| Formula | Symmetry | System | Functional | Remark | Result |
|---|---|---|---|---|---|
| Nb3Al | Pm-3n | free-standing 0.45 nm diameter [111] nanowire, 8 atoms per repeat, as Al2Nb6 | r2SCAN meta-GGA | not checked against measurements; partly reconstructed from the ideal cut; magnetic here, unlike the bulk, perhaps spuriously | excess energy over the bulk crystal (0 K) 2.320 eV/atom; excess energy per nominal surface area (0 K) 2.35 J/m² |
| hydroxylated m-HfO2(001) slab with 7.6 bridge-bonded OH per nm² of surface | - | surface Hf atom (bonded to 6 O, and to O of the adsorbate; 1.0 Å below the adsorbate-free surface's top heavy atom) beside the adsorbed product of the step O-H* + O-MoO2Cl* → (O)2MoO2* + HCl (earlier: MoO2Cl2 binds at O-H and loses Cl as HCl), coverage 0.95 per nm² | r²SCAN+rVV10 | the product may have lower forms | shortest bond length Hf-O 1.97 Å; longest bond length Hf-O 2.29 Å; bond length Hf-O (to the adsorbate) 2.17 Å |
| reaction CH3OH* → CH3* + OH* on Ru(10-15) precovered with 2.4 Me-amd per nm² | - | 1.69 nm² cell, Me-amd: N,N'-dimethylacetamidinate | RPBE//rev-vdW-DF2 | not checked against measurements | reaction energy (each species adsorbed separately) -0.53 eV |
| gas-phase reaction SiCl(CH3)3 + PH3 → CH3Si(CH3)2PH2 + HCl | - | - | ωB97M-V//ωB97X-D3(BJ) | this method missed its lab check on activation energies | transition-state enthalpy at 298 K (relative to the separated reactants, singlet path, step 1 of 2) 135.3 kJ/mol |
| a-In2O3 | - | O atom (bonded to 4 In at 2.09 to 2.35 Å), defect-free, quenched sample 6 | r2SCAN meta-GGA | such values missed their lab check; a learned potential made the glass | quadrupole coupling C_Q of ¹⁷O -1.80 MHz; field-gradient asymmetry η 0.89 |
| w-Zn0.67Mg0.33O with 12.5% Al and 6.25% compensating vacancies on the cation sublattice | - | stress-free, one quasi-random Zn23Mg16Al6O48 cell, uniform polarization reversal through the layered hexagonal structure | DFT-LDA | not checked against measurements | switching barrier 21.2 meV per formula unit; energy of the reversed state relative to the start, with the dopants left in place -1.8 meV per formula unit |
| a-InGaZnO (In:Ga:Zn = 3:1:1) | - | In atom (bonded to 5 O; 2.89 Å from the defect) at interstitial H (charge +1; as a hydroxyl; nearest metals Zn at 2.4 Å, Zn at 2.4 Å, In at 2.7 Å, In at 2.9 Å and Ga at 3.0 Å) | r2SCAN meta-GGA | such values missed their lab check, which had only other elements; a learned potential made the glass | quadrupole coupling C_Q of ¹¹⁵In 166 MHz; field-gradient asymmetry η 0.37 |
| polar orthorhombic (Pca21) Hf0.5Zr0.5O2 with Sc on 12.5% of the cation sites and compensating vacancies on 3.12% of the O sites | - | (111) film at 0% biaxial strain, one quasi-random Hf14Zr14Sc4O62 cell, uniform polarization reversal through the tetragonal structure | DFT (PBEsol) | not checked against measurements | switching barrier 24.7 meV per formula unit; energy of the reversed state relative to the start, with the dopants left in place 6.4 meV per formula unit; spontaneous polarization (half the charge switched along c) 42.3 μC/cm² |
| pristine iridium (111) substrate | - | surface Ir atom (bonded to 9 Ir, and to Cl and Mo of the adsorbate; 0.1 Å above the adsorbate-free surface's top heavy atom) beside the adsorbed product of the step MoO2Cl2 → MoOCl2* + O*, coverage 0.98 per nm² | r²SCAN+rVV10 | the product may have lower forms | shortest bond length Ir-Ir 2.66 Å; longest bond length Ir-Ir 2.82 Å; bond length Ir-Cl (to the adsorbate) 2.50 Å; bond length Ir-Mo (to the adsorbate) 2.73 Å |
| amorphous Ga-Zn oxide (Ga:Zn = 1:2) | - | Zn atom (with a share of the trapped electrons; neighbours O at 1.94, 2.08 and 2.15 Å; nearest metal Zn at 2.46 Å; 4.96 Å from the defect) at interstitial H (charge -1; as a hydroxyl; nearest metals Zn at 2.4 Å, Zn at 2.4 Å, Zn at 2.7 Å, Zn at 2.9 Å and Ga at 3.3 Å) | r2SCAN meta-GGA | such values missed their lab check; a learned potential made the glass; metals trap two of the electrons, and in HSE06 such forms are almost never as stable as charge +1; includes a lasting rearrangement of the glass | quadrupole coupling C_Q of ⁶⁷Zn -23.5 MHz; field-gradient asymmetry η 0.73 |
| reaction AlH3(N(CH3)3)* → AlH2(N(CH3)3)* + H* on Mo(110) precovered with 8.0 Cl per nm² | - | 1.12 nm² cell | optB88-vdW//rev-vdW-DF2 | the same calculation in rev-vdW-DF2 missed its lab check on clean surfaces' barriers; the barrier may be too high, as the path starts above the reactants' lowest state; the saddle has no imaginary mode on a rigid slab; the layer rearranges into a higher form than its reference, and a lower one may exist | energy of the transition state relative to the gas-phase reactant -1.25 eV; energy of the transition state less that on the clean surface, both relative to the gas 2.08 eV |
| a-Ga2O3 | - | H atom (neighbours Ga at 1.58 Å (which has 2 O); nearest O at 2.26 and 2.66 Å) at an O vacancy with one H 2.1 Å away (charge 0; as H on metal; the missing O was bonded to 2 Ga; the metals nearest to the vacant site are Ga at 1.2 Å, Ga at 2.2 Å, Ga at 3.2 Å, Ga at 3.5 Å and Ga at 3.5 Å) | LAK on r²SCAN geometries | a learned potential made the glass; this form is never the stable one in HSE06 | net s spin on the atom (in its PAW sphere) 0.075 electrons |
| α-In2Se3-type monolayer of Al2Se2Te (Se-Al-Te-Al-Se from the bottom) | - | relaxed from a polar start, fourfold metal below and sixfold above | r²SCAN+rVV10 | another form is lower than the polar one | lattice constant 3.839 Å |
| α-quartz SiO2(10-10) at 7.6 vicinal silanol groups/nm² | - | etch step (*O)3Si(OH) + HF(g) + NH3(g) → (*O)3SiF + H2O(g) + NH3(g) (HF replacing OH, with NH3 as the proton's relay), 1.31 nm² cell | HSE06-D3(BJ)//r²SCAN+rVV10 with a CCSD(T) cluster correction | r2SCAN+rVV10 missed its lab check on barriers; a higher saddle may lie on the way; the saddle covers only a later part of the step | transition-state energy (relative to the separated reactants) -0.29 eV |
| reaction Rh(C2H4)2(acac)* → Rh(C2H4)(acac)* + C2H4* on Rh(211) precovered with 4.5 Si per nm² | - | 1.78 nm² cell, acac: acetylacetonate | harmonic transition-state theory on RPBE//rev-vdW-DF2 | may be too fast, as any rise to the separated fragments isn't counted | log10 of the forward rate constant in s⁻¹ (200 °C) 4.1; log10 of the forward rate constant in s⁻¹ (300 °C) 5.6; log10 of the forward rate constant in s⁻¹ (400 °C) 6.8; log10 of the reaction probability per collision from the gas (300 °C) -16.3 |
| AlN(10-10) whose top Al and N atoms carry one OH and one H respectively, after Br has displaced 4.3 OH per nm² | - | reaction OH(surface) + HBr(g) → Br(surface) + H2O(g), 0.93 nm² cell | r²SCAN+rVV10 | not checked against measurements; the starting surface has a lower form | mean reaction energy (from zero up to this coverage) -0.01 eV; mean reaction energy (from 2.2 per nm² up to this coverage) 0.13 eV |